First-principles data

With MACE-MPA-0 (machine-learned potential), we obtain for nickeline (NiAs) a formation enthalpy of -0.29 eV atom⁻¹. In the lab, it shows a formation enthalpy of -72 kJ/mol (hexagonal, 298 K).
Calculations on HfTi$_{3}$N$_{4}$ (space group Cmmm) with r²SCAN yield a formation enthalpy of -1.97 eV atom⁻¹.